| compound | symmetry | method | rms Fermi velocity √⟨v_F²⟩ [×10⁶ m/s] | ħω_ln [meV] | ħω̄_2 [meV] | Eliashberg function moment 2∫ω α²F(ω) dω [meV²] | phonon energy at which the cumulative electron-phonon coupling λ(ω) reaches half its total [meV] | phonon cutoff energy [meV] |
|---|---|---|---|---|---|---|---|---|
| 1T-zirconium ditelluride | - | PBEsol + SOC | 0.50 | 12 | 14 | 78 | 14 | 28 |
| Nb$_{2}$Si | I4/mcm, tetragonal | DFT-r2SCAN | 0.34 | 18 | 22 | 190 | 18 | 52 |
| WRh$_{3}$ | P6$_{3}$/mmc, hexagonal | PBEsol + SOC | 0.36 | 22 | 23 | 200 | 23 | 33 |
| LuNiSi$_{2}$ | Cmcm, orthorhombic | DFT-r2SCAN | 0.68 | 19 | 26 | 260 | 19 | 56 |